Computed values

We ran r²SCAN0, of the electrons alone, at long wavelengths on CsTlCaO3 in Cmcm and found that its birefringence is 0.070 and its RI is 1.895.

When niobium indium carbide MAX phase is calculated with anisotropic Eliashberg theory in r²SCAN, the T$_{c}$ (anisotropic Eliashberg, r2SCAN) is 0.4 K. Experiment gives Nb2InC (P63/mmc) a superconducting temperature of 7.5 K.

When Cd3BeTe4 in I-42m is calculated with r2SCAN meta-GGA, the bulk modulus B$_{0}$ is 44 GPa.

When antiperovskite Ho$_{3}$InN is calculated with phonons alone in r²SCAN, at 300 K, the r2SCAN electron mean free path at room temperature, including any spin-orbit correction is 9.8 nm and the phonon contribution to the electrical resistivity at room temperature is 24.15 uOhm cm.